Simulation summary

the reaction AlCpI* → AlI* + (Cp)* on Al-terminated D023-ZrAl3(110) was studied in harmonic transition-state theory on optB88-vdW//rev-vdW-DF2 (remark: the same calculation in rev-vdW-DF2 missed its lab check on barriers), where its log10 of the forward rate constant in s⁻¹ (200 °C) equals 9.2, its log10 of the forward rate constant in s⁻¹ (300 °C) equals 9.7, its log10 of the forward rate constant in s⁻¹ (400 °C) equals 10.1 and its log10 of the backward rate constant in s⁻¹ (300 °C, per site at unit coverages) equals 11.6.